First-principles data

Pt2ZrIn in P63/mmc / r2SCAN / crystal density: 13.21 g/cc / signed distance to the hull of all other phases (positive above): 10 meV/atom / cohesive energy Ec: 5.82 eV per atom / DOS(EF): 0.52 per eV per atom
orthorhombic Ca₂CuZn in Pmma / r2SCAN+rVV10 / atomic volume: 24.4 Å³ per atom
Cs2KScI6 in Fm-3m / r2SCAN+rVV10 / total magnetic moment per atom: 0.00 μB/atom
rhombohedral CdHfF₆ in R3̄ / r2SCAN / crystal density: 4.99 g/cc / signed distance to the hull of all other phases (positive above): 22 meV/atom / cohesive energy Ec: 5.05 eV per atom